First-principles data

r²SCAN+rVV10 with HSE06 band edges run on 1L-HfNCl/1L-Mo₀.₅W₀.₅Te₂ finished: electron barrier from the lower sheet into the upper = -0.539 eV
r²SCAN+rVV10 with HSE06 band edges run on F4̄3m ZnS(110) on top of F4̄3m GaP(110) finished: valence offset (film less substrate) = -1.09 eV; vs expt.: the interface of ZnS with GaP: valence band offset 0.83 eV (GaP's edge is the higher)
r²SCAN+rVV10 run on 1L-MgAl₂Se₄/1L-HgI₂ finished: binding energy = 8.87 meV/Å², spacing = 3.714 Å, interface dipole = -0.052 eV
r²SCAN with HSE06 band edges run on Mo₃Pt/amorphous ZrO₂ interface (remark: a learned potential made the glass; doubtful) finished: hole barrier = 3.742 eV
r²SCAN with HSE06 band edges run on Hf2Ga3 on BeTe(110) (remark: this method failed its lab check) finished: electron barrier = 1.78 eV, hole barrier = 0.63 eV
r²SCAN+rVV10 run on In₂O₃(011̄2) (corundum type)–Ta(110) interface (remark: the interface didn't stay intact; this method failed its lab check) finished: work of separation = 3.81 J/m², work of adhesion (at most twice the metal's surface energy) = 3.81 J/m², contact angle = 71 degrees
r²SCAN+rVV10 run on P2/c GdTaO₄(111̄) with a P6̄2m Pd₂Si(101̄0) overlayer (remark: this method failed a lab check: work of separation) finished: work of separation = 1.22 J/m²
r²SCAN+rVV10 run on Pmn2₁ Cu₂HgSiSe₄(110) with a P6₃/mmc Mg(101̄0) overlayer finished: shortest distance across = 2.56 Å, interface dipole = -0.58 eV
HSE06 with r²SCAN's spin-orbit shift run on 1L-SiH/1L-Cu₂WS₄ finished: calculated lower sheet's gap = 2.485 eV, calculated upper sheet's gap = 2.907 eV
r²SCAN+rVV10 run on Pm-3m YAg(100) on Pnna GeAsSe(001) (remark: this method failed a lab check: work of separation) finished: work of separation = 3.09 J/m²
HSE06 run on Fd-3m Si(110) on F-43m CuBr(110) (remark: this method missed its lab check) finished: valence offset (film less substrate) = -0.05 eV, conduction offset (film less substrate) = -1.10 eV
r2SCAN run on SiO₂/Si(001) rough interface with As substituted for Si, 1.69×10¹⁴ per cm² (remark: another sort of site lies lower; a nearly equal site gives another shift; includes band bending; an idealized interface; this method failed its lab check) finished: potential step from the dopant (rise of SiO2's bands against Si's) = -0.42 eV
r²SCAN+rVV10 run on Pnma SrHfO₃(010) with a Fd3̄m MgRh₂O₄(100) overlayer finished: work of separation = 2.13 J/m², shortest distance across = 1.95 Å, interface dipole = 0.02 eV
r²SCAN+rVV10 run on R3̄m BaGeF₆(011̄2) with a Fm3̄m LuS(100) overlayer finished: shortest distance across = 2.26 Å, interface dipole = 0.18 eV
r²SCAN+rVV10 with dielectric-dependent hybrid r²SCAN band edges run on I4̄2d CdGeAs₂(100) on top of I4̄2d MgGeAs₂(100), lattice match 2 (remark: not checked against measurements) finished: valence offset (film less substrate) = 0.44 eV, conduction offset (film less substrate) = -0.79 eV
r²SCAN with HSE06 band edges run on Mg₂Au on Ge(111) (remark: this method failed its lab check) finished: electron barrier = 0.64 eV, hole barrier = 0.02 eV
r²SCAN+rVV10 with HSE06 band edges run on P63/mmc Hf2S(0001) on P63/mmc WSe2(0001) (remark: this method failed a lab check: a barrier's change between two metals on one substrate) finished: electron barrier = 0.52 eV, hole barrier = 0.90 eV
a dielectric-dependent hybrid + spin-orbit coupling run on junction between PbZr₀.₇₅Sn₀.₂₅O₃ and PbHfO₃, coherently strained to (001)-oriented LaScO₃ finished: hole barrier from the first layer into the second = -0.097 eV, calculated first layer's gap = 3.487 eV, calculated second layer's gap = 3.482 eV
r²SCAN+rVV10 run on Pm-3m YAg(110) on P63/mcm Zr5Al3C(10-10) finished: work of separation = 2.49 J/m², shortest distance across = 2.57 Å, contact potential = -1.19 eV
r²SCAN with hybrid band edges run on GaN channel with an amorphous Al₀.₈Y₀.₂O₁.₅ dielectric (remark: a learned potential made the glass; this method failed a lab check: barrier for electrons) finished: electron barrier = 2.196 eV
r²SCAN with HSE06 band edges run on CuAl on Ge(110) (remark: this method failed its lab check) finished: electron barrier = 0.57 eV, hole barrier = 0.08 eV
r²SCAN+rVV10 run on I41md TaAs(101) on P-3m1 PtSe2(0001) finished: work of separation = 1.06 J/m², shortest distance across = 2.56 Å, contact potential = -0.21 eV
r2SCAN run on crystalline Mo₃Ti/amorphous ZrO₂ interface, with 7 O/nm² at the interface (remark: a learned potential made the glass; this method failed its lab check) finished: effective work function = 4.157 eV
r2SCAN run on Fe-doped Mo at 800 K finished: free energy of segregation to grain boundaries = -0.613 eV, segregation energy at the deepest site = -0.814 eV, volume added per dissolved atom = -2.861 Å³
r2SCAN run on amorphous Zn0.9Sc0.1O1.05 on 4H-SiC (remark: a learned potential made the glass) finished: insulator density = 5.176 g/cm³, insulator's optical permittivity = 4.196
r2SCAN run on Ti₂Ga on GaP(110) finished: interface energy = 0.18 J/m²
r²SCAN with HSE06 band edges run on largely disordered NiZr on amorphous Al2O3 with 2 O/nm² between them (remark: a learned potential made the glass; doubtful) finished: hole barrier = 5.087 eV
r²SCAN with hybrid band edges run on amorphous Al0.7Sc0.3O1.5 on GaN (remark: a learned potential made the glass; this method failed a lab check: barrier for electrons) finished: electron barrier = 2.309 eV
r2SCAN run on amorphous SiO₂/largely crystalline HfO₂ stack with an Pb–Th oxide layer, 75% Pb and 25% Th (remark: a learned potential made the glass) finished: threshold shift = -0.705 V, added thickness = 3.137 Å, energy per cation from its crystalline oxide = -0.159 eV
r²SCAN+rVV10 run on P2/c InTaO₄(111̄) with a C2/m HgCdO₂(111̄) overlayer finished: work of separation = 1.51 J/m², shortest distance across = 2.09 Å, interface dipole = -1.52 eV
a dielectric-dependent hybrid + spin-orbit coupling run on NaTaO3/KNbO3 on KTaO3(001) finished: hole barrier from the first layer into the second = -0.172 eV, calculated first layer's gap = 4.064 eV, calculated second layer's gap = 2.902 eV
r²SCAN+rVV10 with HSE06 band edges run on P63/mmc Ho(10-10) on I-42d CaGeN2(100) (remark: this method failed a lab check: a barrier's change between two metals on one substrate; 4f levels left out) finished: electron barrier = 1.67 eV, hole barrier = 2.34 eV